First-principles data

When a surface Hf atom (bonded to 6 O, and to F of the adsorbate; 1.9 Å below the adsorbate-free surface's top heavy atom) beside intact adsorbed hexafluorobutadiene on hydroxylated monoclinic HfO2(-111), with 2.3 terminal OH and 2.3 bridging OH per nm² (coverage 0.76 per nm²) is calculated with r2SCAN ΔSCF on r2SCAN+rVV10 geometries (remark: its lab check passed, but had no case like this; a bond of the surface opens; less sure for a transition metal in a compound), the Hf 4f7/2 relative binding energy (substrate line set to zero) is 0.18 eV, the initial-state component of the Hf 4f7/2 binding energy shift with respect to the substrate line is 0.11 eV and the ΔBE_final(Hf 4f7/2) vs. substrate peak is 0.07 eV. When a Hf atom (in C10H10ClHf; bonded to Cl and 10 C, and to O of the surface) of the adsorbed product of the step O-H* + HfCp2Cl2 → O-Hf(C5H5)2Cl* + HCl on α-cristobalite SiO2(101) with 4.9 single silanols per nm² (coverage 0.61 per nm²) is calculated with PBEsol ΔSCF on r2SCAN+rVV10 geometries (remark: not checked against measurements; the product may have lower forms; less sure for a transition metal in a compound), the core-level Hf 4f7/2 binding-energy shift (relative to Hf bonded to 2 Cl and 10 C in gaseous HfCp2Cl2) is 0.10 eV.